According to r2SCAN meta-GGA, Cu2Ba2O5 (No. 33) has an electron effective mass m* of 7.00 m₀.

According to r2SCAN+rVV10, C9H19O4PSi (No. 4) has an electron effective mass m* of 6.00 m₀.

At the r2SCAN+rVV10 level, La2YCuTe5 (Cmc21) shows an electron effective mass m* of 0.47 m₀.

At the r2SCAN+rVV10 level, C9H10ClNO3S (P-1) shows an electron effective mass m* of 4.90 m₀.